Simulation summary

Mn2 S4 Sn1 in #65 | r2SCAN meta-GGA | elastic stiffness constant C44: 42.4 GPa | elastic stiffness constant C55: 30.7 GPa | elastic stiffness constant C66: 39.0 GPa